{"formula": "BBr3···CH3C(O)OH precursor complex on the gas-phase protolysis pathway to BBr2OC(CH3)(O) + HBr", "case": "singlet spin state", "xc": "ωB97X-D3(BJ)", "B-Br internuclear distance for the bond broken in going from reactants to products [Å]": 2.03, "Mayer bond order (MBO) of the B–Br bond cleaved during the reaction": 1.05, "H-O internuclear distance for the bond broken in going from reactants to products [Å]": 1.00, "Mayer bond order (MBO) of the H–O bond cleaved during the reaction": 0.84, "d(B–O) for the bond formed by the reaction [Å]": 1.54, "B-O Mayer bond order (bond formed by the reaction)": 0.82}
{"formula": "H_i near the interface of Al0.25Ga0.75As grown pseudomorphically on GaAs(001)", "case": "7.0 Å into the GaAs from interface 2, bonded to 1 As + 1 Ga at charge +1, bonded to 1 Ga at charge -1, Fermi level at the VBM of GaAs, against H2 molecules", "xc": "DFT-HSE06", "remark": "one site in one model; not checked against measurements", "ΔE_f, charge state +1 [eV]": 0.82, "ΔE_f, charge state 0 [eV]": 2.05}